Computed values

crystal & space group & system & functional & remark & result \\
\hline
HfSiO4 & I41/amd & B on Si's site next to Ti on Hf's site & HSE06 hybrid DFT & shallow levels aren't counted & lowest charge at which the defect is stable -3 e \\
strontium orthostannate & P42/ncm & (100) surface plane, terminated by a half-occupied layer of O over O, from the bulk band edges & r2SCAN meta-GGA & - & ionisation energy 6.34 eV \\
Ba2BiSbO6 & C2/m & cobalt-for-antimony substitution & r2SCAN with HSE06 band edges & further charges may be stable & number of unpaired electrons in the 0 charge state 2; number of unpaired electrons in the -1 charge state 1; number of unpaired electrons in the -3 charge state 3 \\
C12H24MgO2 & P-1 & (001) surface plane, terminated by H over H2C, from the bulk band edges & HSE06 hybrid DFT & - & ionisation energy 4.46 eV \\
hexagonal potassium hexafluorosilicate & - & (11-20) surface plane, terminated by 2 F over K2SiF2, from the bulk band edges & HSE06 hybrid DFT & - & electron affinity (EA) 0.21 eV \\
Bi(HSeO3)(SeO3) & Cc & interstitial oxygen, at the allowed chemical potentials that minimize its formation energy & r2SCAN+rVV10 with HSE06 band edges & further charges may be stable & E_f(q = 0, EF = E_VBM) 1.11 eV; E_f(q = -2, EF = E_VBM) 5.76 eV \\
InAsS3 & Pnma & nitrogen-for-sulfur substitution, 4c site (0.32, 0.25, 0.2) & r2SCAN+rVV10 with HSE06 band edges & - & charge-state transition level (-/+) referenced to the VBM 0.88 eV; charge-state transition level (-/+) under the CBM 0.78 eV \\
MgSi0.125Ge0.875N2 & Pna21 & random alloy & HSE06 hybrid DFT & - & calculated Eg^SOC 4.34 eV; calculated bowing constant of the band gap 0.26 eV \\